{"compound": "hexagonal C1 W1", "space_group": "P-6m2", "system": "Ca in solid solution, chemical-potential range limited by precipitation of the pure elements or by vacancies forming spontaneously, without other compounds as competing phases", "method": "RPBE on r²SCAN geometries", "remark": "the same calculation in r2SCAN missed its lab check; may not be converged with the cell's size; this route is in doubt", "W-rich equilibrium activation enthalpy of diffusion via V_W, with its most stable site as the zero of energy [eV]": 8.85, "equilibrium activation energy Q for diffusion via W vacancies in the C-rich limit, measured from its lowest-energy site [eV]": 8.44}